{"formula": "Pt5Au", "sg": "P4/mmm", "case": "Al_Pt (site 3 of 3), 1 in 20", "xc": "MS0", "density of states within about 0.4 eV of the Fermi energy [states/eV per atom]": 1.130}
{"formula": "SrAc2S2H4", "sg": "I4/mmm", "xc": "HSE06 hybrid DFT", "a [Å]": 4.187, "c-axis lattice parameter [Å]": 19.50, "D_calc [g/cc]": 5.925, "mean distance to the closest neighbouring atom [Å]": 2.660, "shortest nearest-neighbor distance [Å]": 2.519}